Relaxed structures from a DFT study of Cp adsorbed on Si-terminated NiSi2(111) precovered with 15.6 Si per nm²

They can include metastable forms and reference structures, such as a clean host or a free molecule. Learned potentials proposed many of the starting structures, and made any amorphous part.

A slab (C5H5Ni36Si90), relaxed in rev-vdW-DF2 with the first 54 atoms held:
136
Lattice="11.5344 0 0 -5.7672 9.9891 0 0 0 30" pbc="T T F"
Si 0 2.22 6
Si 3.845 2.22 6
Si 7.69 2.22 6
Si -1.922 5.55 6
Si 1.922 5.55 6
Si 5.767 5.55 6
Si -3.845 8.879 6
Si 0 8.879 6
Si 3.845 8.879 6
Ni 1.922 1.11 6.785
Ni 5.767 1.11 6.785
Ni 9.612 1.11 6.785
Ni 0 4.44 6.785
Ni 3.845 4.44 6.785
Ni 7.69 4.44 6.785
Ni -1.922 7.769 6.785
Ni 1.922 7.769 6.785
Ni 5.767 7.769 6.785
Si 0 0 7.57
Si 3.845 0 7.57
Si 7.69 0 7.57
Si -1.922 3.33 7.57
Si 1.922 3.33 7.57
Si 5.767 3.33 7.57
Si -3.845 6.659 7.57
Si 0 6.659 7.57
Si 3.845 6.659 7.57
Si 1.922 1.11 9.139
Si 5.767 1.11 9.139
Si 9.612 1.11 9.139
Si 0 4.44 9.139
Si 3.845 4.44 9.139
Si 7.69 4.44 9.139
Si -1.922 7.769 9.139
Si 1.922 7.769 9.139
Si 5.767 7.769 9.139
Ni 0 0 9.924
Ni 3.845 0 9.924
Ni 7.69 0 9.924
Ni -1.922 3.33 9.924
Ni 1.922 3.33 9.924
Ni 5.767 3.33 9.924
Ni -3.845 6.659 9.924
Ni 0 6.659 9.924
Ni 3.845 6.659 9.924
Si 0 2.22 10.709
Si 3.845 2.22 10.709
Si 7.69 2.22 10.709
Si -1.922 5.55 10.709
Si 1.922 5.55 10.709
Si 5.767 5.55 10.709
Si -3.845 8.879 10.709
Si 0 8.879 10.709
Si 3.845 8.879 10.709
Si -1.883 3.324 12.262
Si 1.936 3.322 12.26
Si 5.792 3.327 12.279
Si -3.819 6.646 12.287
Si 0.026 6.629 12.261
Si 3.87 6.646 12.286
Si -5.742 9.976 12.287
Si -1.907 9.969 12.28
Si 1.955 9.971 12.282
Ni 0.026 2.221 13.06
Ni 3.842 2.223 13.053
Ni 7.745 2.227 13.059
Ni -1.883 5.529 13.058
Ni 1.936 5.528 13.056
Ni 5.796 5.533 13.093
Ni 0.023 8.827 13.057
Ni -3.815 8.865 13.095
Ni 3.865 8.868 13.097
Si 5.791 1.095 13.657
Si 1.927 1.103 13.865
Si 9.662 1.104 13.87
Si 0.029 4.426 13.895
Si 3.854 4.441 13.861
Si 7.737 4.444 13.873
Si -1.901 7.729 13.876
Si 1.954 7.729 13.87
Si 5.793 7.755 13.897
Si 0.043 2.215 15.416
Si 3.852 2.216 15.398
Si 7.772 2.221 15.406
Si -1.863 5.519 15.414
Si 1.95 5.519 15.41
Si 0.041 8.807 15.403
Si 5.812 5.515 15.457
Si -3.794 8.859 15.46
Si 3.878 8.861 15.46
Ni 5.816 1.078 15.882
Ni 1.94 1.097 16.238
Ni 9.684 1.101 16.244
Ni 3.863 4.434 16.232
Ni 7.768 4.436 16.248
Ni 1.967 7.711 16.244
Ni 0.049 4.416 16.282
Ni -1.878 7.709 16.255
Ni 5.812 7.741 16.27
Si 3.984 0.028 16.773
Si 7.645 0.026 16.777
Si 5.814 3.197 16.755
Si -1.877 3.304 17.021
Si 1.975 3.303 17.015
Si -3.804 6.637 17.024
Si 0.048 6.639 17.027
Si 3.891 6.636 17.016
Si -5.724 9.96 17.013
Si 1.852 1.161 18.686
Si 9.711 1.157 18.689
Si 0.018 4.449 18.689
Si 3.775 4.509 18.685
Si 7.794 4.504 18.7
Si -1.904 7.666 18.704
Si 1.943 7.667 18.691
Si 5.782 7.774 18.692
Si 3.904 0.019 19.109
Si 7.672 0.013 19.118
Si 5.784 3.302 19.08
Si 0.02 0.003 19.698
Si -1.863 3.354 19.686
Si 1.911 3.356 19.677
Si 0.025 6.619 19.711
Si -3.828 6.669 19.727
Si 3.868 6.667 19.711
Si 5.786 1.136 20.009
C 5.79 1.319 21.946
H 8.006 1.843 22.123
H 3.587 1.891 22.127
C 4.628 2.206 22.191
C 6.973 2.181 22.188
H 5.78 0.304 22.372
C 5.091 3.47 22.439
C 6.537 3.454 22.437
H 7.172 4.326 22.591
H 4.475 4.356 22.593

A slab (C5H5Ni36Si90), relaxed in rev-vdW-DF2 with the first 54 atoms held:
136
Lattice="11.5344 0 0 -5.7672 9.9891 0 0 0 30" pbc="T T F"
Si 0 2.22 6
Si 3.845 2.22 6
Si 7.69 2.22 6
Si -1.922 5.55 6
Si 1.922 5.55 6
Si 5.767 5.55 6
Si -3.845 8.879 6
Si 0 8.879 6
Si 3.845 8.879 6
Ni 1.922 1.11 6.785
Ni 5.767 1.11 6.785
Ni 9.612 1.11 6.785
Ni 0 4.44 6.785
Ni 3.845 4.44 6.785
Ni 7.69 4.44 6.785
Ni -1.922 7.769 6.785
Ni 1.922 7.769 6.785
Ni 5.767 7.769 6.785
Si 0 0 7.57
Si 3.845 0 7.57
Si 7.69 0 7.57
Si -1.922 3.33 7.57
Si 1.922 3.33 7.57
Si 5.767 3.33 7.57
Si -3.845 6.659 7.57
Si 0 6.659 7.57
Si 3.845 6.659 7.57
Si 1.922 1.11 9.139
Si 5.767 1.11 9.139
Si 9.612 1.11 9.139
Si 0 4.44 9.139
Si 3.845 4.44 9.139
Si 7.69 4.44 9.139
Si -1.922 7.769 9.139
Si 1.922 7.769 9.139
Si 5.767 7.769 9.139
Ni 0 0 9.924
Ni 3.845 0 9.924
Ni 7.69 0 9.924
Ni -1.922 3.33 9.924
Ni 1.922 3.33 9.924
Ni 5.767 3.33 9.924
Ni -3.845 6.659 9.924
Ni 0 6.659 9.924
Ni 3.845 6.659 9.924
Si 0 2.22 10.709
Si 3.845 2.22 10.709
Si 7.69 2.22 10.709
Si -1.922 5.55 10.709
Si 1.922 5.55 10.709
Si 5.767 5.55 10.709
Si -3.845 8.879 10.709
Si 0 8.879 10.709
Si 3.845 8.879 10.709
Si -1.897 3.316 12.286
Si 1.949 3.315 12.288
Si 5.793 3.3 12.262
Si -3.813 6.642 12.282
Si 0.025 6.646 12.286
Si 3.86 6.64 12.279
Si -5.742 9.987 12.279
Si -1.883 9.983 12.263
Si 1.936 9.982 12.259
Ni 0.028 2.203 13.094
Ni 3.885 2.198 13.062
Ni 7.703 2.198 13.056
Ni -1.902 5.539 13.096
Ni 1.952 5.535 13.095
Ni 5.79 5.499 13.059
Ni -3.789 8.886 13.06
Ni 0.027 8.88 13.056
Ni 3.84 8.883 13.051
Si 5.789 7.757 13.657
Si 1.969 1.114 13.876
Si 5.798 1.094 13.896
Si 9.621 1.111 13.865
Si 0.026 4.426 13.898
Si 3.866 4.399 13.876
Si 7.721 4.399 13.867
Si -1.871 7.764 13.867
Si 1.927 7.762 13.866
Si 3.905 2.188 15.419
Si 7.718 2.187 15.409
Si 5.808 5.481 15.406
Si -3.763 8.881 15.406
Si 0.045 8.874 15.41
Si 3.849 8.878 15.396
Si 0.045 2.188 15.459
Si -1.89 5.533 15.458
Si 1.974 5.53 15.46
Ni 5.812 7.745 15.882
Ni 9.632 1.106 16.238
Ni 7.735 4.38 16.239
Ni -1.846 7.763 16.239
Ni 1.938 7.756 16.24
Ni 1.998 1.103 16.253
Ni 5.82 1.082 16.283
Ni 0.042 4.417 16.27
Ni 3.89 4.381 16.255
Si 3.984 6.689 16.775
Si 7.645 6.688 16.759
Si 5.812 9.858 16.771
Si -1.876 3.308 17.016
Si 1.963 3.309 17.022
Si 5.817 3.306 17.022
Si 0.044 6.632 17.017
Si -1.875 9.962 17.021
Si 1.977 9.96 17.02
Si 2.03 1.149 18.701
Si 5.797 1.097 18.688
Si 9.544 1.158 18.688
Si 3.869 4.332 18.702
Si 7.726 4.327 18.689
Si 0.022 4.432 18.692
Si -1.802 7.8 18.689
Si 1.853 7.809 18.688
Si -3.842 6.663 19.09
Si 3.905 6.677 19.112
Si 5.784 9.936 19.106
Si 3.916 0.003 19.685
Si 7.685 0.007 19.697
Si -1.888 3.317 19.71
Si 1.948 3.319 19.717
Si 5.804 3.272 19.688
Si 0.033 6.643 19.712
Si 5.813 7.75 20.013
C 5.976 7.665 21.951
H 5.392 5.466 22.137
H -4.014 9.338 22.126
C 6.178 6.218 22.2
C -4.227 8.272 22.192
C -3.332 7.269 22.446
H 5.089 8.155 22.378
C 7.506 6.001 22.45
H 7.975 5.03 22.608
H -2.26 7.393 22.602

A slab (C5H5Ni36Si90), relaxed in rev-vdW-DF2 with the first 54 atoms held:
136
Lattice="11.5344 0 0 -5.7672 9.9891 0 0 0 30" pbc="T T F"
Si 0 2.22 6
Si 3.845 2.22 6
Si 7.69 2.22 6
Si -1.922 5.55 6
Si 1.922 5.55 6
Si 5.767 5.55 6
Si -3.845 8.879 6
Si 0 8.879 6
Si 3.845 8.879 6
Ni 1.922 1.11 6.785
Ni 5.767 1.11 6.785
Ni 9.612 1.11 6.785
Ni 0 4.44 6.785
Ni 3.845 4.44 6.785
Ni 7.69 4.44 6.785
Ni -1.922 7.769 6.785
Ni 1.922 7.769 6.785
Ni 5.767 7.769 6.785
Si 0 0 7.57
Si 3.845 0 7.57
Si 7.69 0 7.57
Si -1.922 3.33 7.57
Si 1.922 3.33 7.57
Si 5.767 3.33 7.57
Si -3.845 6.659 7.57
Si 0 6.659 7.57
Si 3.845 6.659 7.57
Si 1.922 1.11 9.139
Si 5.767 1.11 9.139
Si 9.612 1.11 9.139
Si 0 4.44 9.139
Si 3.845 4.44 9.139
Si 7.69 4.44 9.139
Si -1.922 7.769 9.139
Si 1.922 7.769 9.139
Si 5.767 7.769 9.139
Ni 0 0 9.924
Ni 3.845 0 9.924
Ni 7.69 0 9.924
Ni -1.922 3.33 9.924
Ni 1.922 3.33 9.924
Ni 5.767 3.33 9.924
Ni -3.845 6.659 9.924
Ni 0 6.659 9.924
Ni 3.845 6.659 9.924
Si 0 2.22 10.709
Si 3.845 2.22 10.709
Si 7.69 2.22 10.709
Si -1.922 5.55 10.709
Si 1.922 5.55 10.709
Si 5.767 5.55 10.709
Si -3.845 8.879 10.709
Si 0 8.879 10.709
Si 3.845 8.879 10.709
Si 3.899 0.001 12.279
Si -1.896 3.305 12.288
Si 1.939 3.308 12.289
Si 5.78 3.295 12.266
Si 3.85 6.636 12.264
Si -3.799 6.656 12.281
Si 0.054 6.657 12.28
Si -5.746 9.976 12.286
Si 1.928 9.957 12.262
Ni 5.779 5.523 13.011
Ni -1.853 5.551 13.047
Ni -3.777 8.893 13.045
Ni 0.013 2.192 13.112
Ni 3.871 2.211 13.105
Ni 7.689 2.168 13.053
Ni 1.956 5.526 13.104
Ni 0.034 8.865 13.124
Ni 3.833 8.853 13.051
Si 7.727 4.419 13.671
Si 5.799 7.765 13.673
Si 1.954 1.101 13.91
Si 5.774 1.082 13.936
Si 9.606 1.069 13.855
Si 0.037 4.42 13.906
Si 3.881 4.426 13.882
Si 1.934 7.737 13.936
Si -1.884 7.757 13.899
Si 7.671 2.162 15.416
Si -1.841 5.538 15.407
Si 5.817 5.519 15.351
Si 3.838 8.806 15.413
Si -3.773 8.884 15.404
Si -0.036 2.148 15.478
Si 3.885 2.193 15.47
Si 1.965 5.521 15.468
Si 0.021 8.841 15.505
Ni 7.795 4.423 15.891
Ni 5.861 7.776 15.893
Ni 9.582 1.03 16.202
Ni 1.939 1.096 16.328
Ni 0.042 4.386 16.326
Ni 3.96 4.451 16.273
Ni -1.899 7.733 16.299
Ni 5.763 1.103 16.36
Ni 1.961 7.685 16.359
Si 1.984 3.313 16.847
Si 7.638 6.568 16.787
Si 9.553 3.296 16.878
Si 5.996 3.386 16.945
Si 4.058 6.748 16.95
Si 5.76 9.862 16.886
Si 1.909 9.925 17
Si -0.024 6.588 17.073
Si -1.951 9.925 17.073
Si 3.573 4.231 18.501
Si 9.251 0.849 18.686
Si -2.317 7.494 18.703
Si 5.386 0.82 18.779
Si 1.665 0.869 18.762
Si -0.29 4.267 18.762
Si 1.532 7.507 18.778
Si 6.933 3.945 19.115
Si 7.155 6.298 19.115
Si 5.003 7.285 19.124
Si 9.168 3.114 19.286
Si 5.403 9.631 19.3
Si 1.673 3.135 19.568
Si -0.45 6.445 19.743
Si 1.562 9.726 19.67
Si -2.295 9.628 19.75
Si 4.942 2.899 19.88
Si 3.105 6.077 19.884
C 2.449 3.576 21.306
C 3.884 2.978 21.538
C 2.647 5.117 21.543
H 3.843 1.957 21.953
H 1.743 5.59 21.959
H 1.794 3.195 22.112
C 4.512 3.99 22.451
C 3.839 5.154 22.453
H 5.446 3.803 22.983
H 4.145 6.055 22.987
